DFT results

Within HSE06 hybrid DFT, rhombohedral CaZrPI in R3m (keeping the SrZrPI lattice) is found to have an avg. Fermi velocity v_F of 1.701 10⁵ m/s.
Within vdW-DF-cx, hexagonal Ti-Sn compound TiSn in P6₃/mmc (remark: doubtful) is found to have an avg. Fermi velocity v_F of 2.632 10⁵ m/s.
orthorhombic palladium copper silicide PdCu₂Si in Amm2 was studied in MN15-L (remark: doubtful), where its avg. Fermi velocity v_F equals 7.351 10⁵ m/s.
hexagonal Rh-Co compound RhCo₃ in P6̄m2 was studied in DFT (PBEsol), where its avg. Fermi velocity v_F equals 2.906 10⁵ m/s, its spin polarisation in the vicinity of the Fermi level equals -22.79 % and its maximum spin magnetic moment on a single atom equals 1.724 μ_B.
Within r2SCAN-L, cubic Pu-Rh compound PuRh₃ in Pm3̄m is found to have an avg. Fermi velocity v_F of 1.471 10⁵ m/s.
hexagonal AsS in P6₃/mmc (pressure: 4.5 GPa) was studied in HSE06+D3(BJ) (remark: doubtful), where its avg. Fermi velocity v_F equals 10.97 10⁵ m/s.
hexagonal ZrPo in P6₃/mmc (under uniaxial strain of +1.5% in the [11̄00] direction) was studied in DFT-LDA (remark: doubtful), where its avg. Fermi velocity v_F equals 3.121 10⁵ m/s.
Within DFT-LDA, tetragonal manganese telluride MnTe in P4/nmm (remark: not the ground state; doubtful) is found to have an avg. Fermi velocity v_F of 2.502 10⁵ m/s.
hcp Mg was studied in r2SCAN meta-GGA, where its avg. Fermi velocity v_F equals 10.50 10⁵ m/s.
Within PBEsol+SOC, cubic W-Mo compound WMo in Fd3̄m (remark: doubtful) is found to have an avg. Fermi velocity v_F of 4.718 10⁵ m/s.
tetragonal Ti-Au compound TiAu₂ in I4/mmm (+0.75% (110) biaxial strain) was studied in AM05, where its avg. Fermi velocity v_F equals 1.841 10⁵ m/s.
Within rMS-RPBEl, NiAs-type ZrTe in P6₃/mmc (remark: doubtful) is found to have an avg. Fermi velocity v_F of 3.698 10⁵ m/s.
tetragonal Ti-Zn-Ga compound Ti₂ZnGa in P4/mmm ((001)-plane biaxial strain: +3.6%, cell clamped out of plane) was studied in rSCAN (remark: doubtful), where its avg. Fermi velocity v_F equals 2.457 10⁵ m/s.
CuSi in P63/mmc was studied in OFR2, where its avg. Fermi velocity v_F equals 7.880 10⁵ m/s and its relative energy vs. the Immm polymorph equals 350.4 meV/atom.
Hf2InN in R-3m (+2% uniaxial strain along [11-20], other dimensions held) was studied in MS1 (remark: doubtful), where its avg. Fermi velocity v_F equals 4.541 10⁵ m/s.
trigonal Te₂Se in P3̄m1 was studied in DFT-LDA, where its avg. Fermi velocity v_F equals 6.782 10⁵ m/s and its relative energy vs. the P63mc polymorph equals -14.75 meV/atom.